Calculations on an O atom (bonded to 2 In and 1 Zn; 3.09 Å from the defect) at an O vacancy holding one H (charge -1; as H on metal; the missing O was bonded to 1 In, 1 Ga and 1 Zn; nearest metals Zn at 1.5 Å, In at 2.1 Å, Ga at 2.5 Å, Zn at 3.3 Å and Zn at 3.4 Å) in non-crystalline In–Ga–Zn oxide with [In]:[Ga]:[Zn] = 5:1:3 with DFT (r2SCAN) (remark: such values missed their lab check; a learned potential made the glass; it may ionize in a larger cell; metals trap two of the electrons, and in HSE06 such forms are almost never as stable as charge +1) yield a C_Q (e²qQ/h) of ¹⁷O of 4.18 MHz and an asymmetry parameter η of the electric field gradient tensor of 0.25.